First-principles data

elementary step *Si2Cl6 → *SiCl2SiCl3 + *Cl on tetragonal-phase MoSi2(110) with mixed Mo/Si termination | harmonic transition-state theory on rev-vdW-DF2 (remark: this method missed its lab check on barriers; the barrier may be too low, as DFT didn't follow the whole path; it probably has a faster way to split) | base-10 logarithm of the forward reaction rate constant in s⁻¹ at 200 °C 11.8 | base-10 logarithm of the forward reaction rate constant in s⁻¹ at 300 °C 11.9 | base-10 logarithm of the forward reaction rate constant in s⁻¹ at 400 °C 12.0 | log10 of the reverse reaction rate per site in s⁻¹ at unit coverages and 300 °C 3.6 | log10 of the reactive sticking coefficient at 300 °C 0.0
loss of one H atom from adsorbed Ir(CH2CHCH2)3 to the Ir(111) surface, leaving Ir(CH2CHCH2)2(CH2CHCH)* and H*, at a CH2CHCH2 precoverage of 1.9 per nm², cell cross-section 1.61 nm^2 | harmonic transition-state theory on optB88-vdW//rev-vdW-DF2 (remark: the same calculation in rev-vdW-DF2 missed its lab check on clean surfaces' barriers; any barrier to entering the layer is left out; may be too fast, as any rise to the separated fragments isn't counted) | log10 of the reactive sticking coefficient at 300 °C, neglecting site blocking by the layer -0.9
β-silicon nitride (P63/m), substitutional Hf on the Si site neighboring substitutional B on the Si site, global-minimum configuration found for each charge state | HSE06 (remark: the supercell may bias an open shell's anisotropy; not checked against measurements) | hydrostatic strain-induced shift in formation energy for charge state q = 0 at ΔV/V = -1.5% 100 meV | hydrostatic strain-induced shift in formation energy for charge state q = 0 at ΔV/V = +1.5% -104 meV | E_form(ε_biax = -2%) − E_form(ε_biax = 0), (001) plane, q = 0 203 meV | E_form(ε_biax = +2%) − E_form(ε_biax = 0), (001) plane, q = 0 -329 meV | strain-induced shift in formation energy for the lowest-energy defect orientation, uniaxial stress along [100], -1% strain, q = 0 -22 meV | strain-induced shift in formation energy for the lowest-energy defect orientation, uniaxial stress along [100], +1% strain, q = 0 -140 meV
gallium antimonide (F-43m), Ga PKA, primary knock-on atom with 4 bonds to Sb, given 24.8 eV of kinetic energy along [-1 0.15 0.55], 46° from head-on with a bonded neighbor, aimed 1.2 Å wide of the Sb atom 4.9 Å ahead, one 144-atom simulation at 0 K | r2SCAN (remark: not checked against measurements; the atoms were still rearranging at a trajectory's end) | stored energy of the relaxed damage 1.40 eV